We ran HSE on KNaNb2O6 in Amm2 and found that its formation energy is -2.64 eV atom⁻¹.
When tetragonal CsGeN in P4/nmm is calculated with HSE (remark: doubtful), the formation energy is 0.25 eV atom⁻¹.
When tetragonal IrNiSi in P4/nmm is calculated with SevenNet-l3i5 (machine-learned potential), the formation energy is -0.59 eV atom⁻¹.
We ran HSE on orthorhombic Pb2Zn6Se4Te3S in Fmm2 and found that its formation energy is -0.61 eV atom⁻¹.
When tetragonal Na2MgTiS4 in I-42m is calculated with GGA-PBEsol, the formation energy is -1.25 eV atom⁻¹.
We ran HSE on orthorhombic CdHg4Se3STe in C2221 and found that its formation energy is -0.37 eV atom⁻¹.
We ran r2SCAN+D3(BJ) on orthorhombic B3N2P in Fmm2 and found that its formation energy is -0.62 eV atom⁻¹.
When a sheet of SnSeTe is calculated with PET-OMAD-S (machine-learned potential) (remark: doubtful: it includes the strain energy of another functional's geometry), the formation energy is -0.18 eV atom⁻¹.
When orthorhombic RhCu3Ag2 in Amm2 is calculated with HSE, the formation energy is 0.11 eV atom⁻¹.
We ran r²SCAN on monoclinic Sc3Pd4Zn2 in C2/m and found that its formation energy is -0.79 eV atom⁻¹.
When monoclinic VCrP8 in C2 is calculated with GGA-PBEsol, the formation energy is -0.42 eV atom⁻¹.
When trigonal CuSiF6 in P-31c is calculated with SevenNet-0 (machine-learned potential), the formation energy is -2.45 eV atom⁻¹.
When rhombohedral La2GaTe in R-3m is calculated with r²SCAN, the formation energy is -1.19 eV atom⁻¹.
We ran r²SCAN on trigonal CsKZn2P2 in P-3m1 and found that its formation energy is -0.57 eV atom⁻¹.
When trigonal Ge3Pb4C5 in P3m1 is calculated with PET-OMat-S (machine-learned potential), the formation energy is 0.94 eV atom⁻¹.
When hexagonal TiMoPbC in P63mc is calculated with r²SCAN, the formation energy is -0.34 eV atom⁻¹.
When orthorhombic SnCl3Br in Pmn21 is calculated with TM (remark: doubtful: it includes the strain energy of another functional's geometry), the formation energy is -1.02 eV atom⁻¹.
We ran LDA on orthorhombic Hf2TiVO8 in Pmm2 (remark: doubtful: it includes the strain energy of another functional's geometry) and found that its formation energy is -3.57 eV atom⁻¹.
We ran r2SCAN+D3(BJ) on TaTiVHfS8 in P2/m and found that its formation energy is -1.45 eV atom⁻¹.
We ran r²SCAN on monoclinic LiAu5 in P2/m (remark: doubtful: it includes the strain energy of another functional's geometry) and found that its formation energy is -0.24 eV atom⁻¹.
When hexagonal Sc2InSe in P63/mmc is calculated with r²SCAN, the formation energy is -1.15 eV atom⁻¹.
When orthorhombic CaPb2Te3 in Immm is calculated with PET-OMat-S (machine-learned potential), the formation energy is -0.82 eV atom⁻¹.
We ran GGA-PBEsol on trigonal Ti3Ta3C4 in P3m1 and found that its formation energy is -0.63 eV atom⁻¹.
When orthorhombic Fe3Co3Ni2 in Immm is calculated with AM05 (remark: doubtful: it includes the strain energy of another functional's geometry), the formation energy is 0.00 eV atom⁻¹.
When orthorhombic Ti4MoGeSi2 in Cmcm is calculated with r²SCAN, the formation energy is -0.50 eV atom⁻¹.
When monoclinic C10Br8 in P21/c is calculated with HSE06+D3(BJ) (remark: doubtful: it includes the strain energy of another functional's geometry), the formation energy is 0.14 eV atom⁻¹.
When tetragonal AgIn3Sb2Se2 in P-4m2 is calculated with SG4, the formation energy is -0.14 eV atom⁻¹.
When rhombohedral ZrHfO4 in R-3m is calculated with r²SCAN, the formation energy is -3.80 eV atom⁻¹.
When Nb3InC in Cmcm is calculated with r²SCAN, the formation energy is -0.39 eV atom⁻¹.
We ran HSE on trigonal TiSn2S6 in P-31m (remark: doubtful: it includes the strain energy of another functional's geometry) and found that its formation energy is -0.68 eV atom⁻¹.
When rhombohedral BaBi2Sc2O7 in R32 is calculated with GGA-PBEsol, the formation energy is -2.39 eV atom⁻¹.
We ran HSE06+D3(BJ) on trigonal Ga7AlTe3Se5 in P3m1 (remark: doubtful: it includes the strain energy of another functional's geometry) and found that its formation energy is -0.55 eV atom⁻¹.